Within r2SCAN meta-GGA, Hg₄Be₂Te₅Se (Cm) is found to have an E_f of -0.3 eV atom⁻¹.
Within N12, CaLiBN₂ (I4̄m2) is found to have a lowest optical phonon frequency at Γ (imaginary shown as negative) of 104.4 cm-1, a mean high-frequency relative permittivity of 3.100, a directionally averaged long-wavelength refractive index of 1.761 and a birefringence Δn (n_e − n_o) of 0.195.
AlAg₄ (C2/m) (at the lattice parameters of Ag₄In) was studied in DFT-LDA, where its near-Fermi-level density of states (DOS, window half-width ≈ 0.2 eV) equals 0.284 states/eV per atom.
Within r2SCAN meta-GGA, ZnRhNb (I4mm) is found to have a ρ_calc of 9.604 g/cm^3, a mean NN distance of 2.656 Å, an a-axis lattice constant of 3.155 Å, a unit cell dimension c of 9.071 Å and an avg. NN distance at the Zn site (10 neighbors) of 2.765 Å.
Within HSE06 hybrid DFT, CaCl2-type GeO2 (Pnnm) (at 4.5 GPa) is found to have a theoretical minimum direct band gap of 4.055 eV. In experiments on GeO2 (rutile, P42/mnm) at ambient pressure, the optical gap is 5.35 eV (direct-allowed transition).
Within r2SCAN meta-GGA, Pt₅ScSi (P4/mmm) is found to have a ρ(300 K) of 10 μΩ·cm.
Ru₂SrGeAs (I4mm) (+3% isotropic strain within the (001) plane) was studied in r2SCAN meta-GGA, where its near-Fermi-level density of states (DOS, window half-width ≈ 0.2 eV) equals 0.456 states/eV per atom, its strain energy equals 24.17 meV/atom and its ⟨σ_∥⟩ (tension positive) equals 6.707 GPa.
NiRh₄ (I4/m) (external pressure of 2.5 GPa) was studied in HSE03, where its atomic volume equals 13 Å³/atom.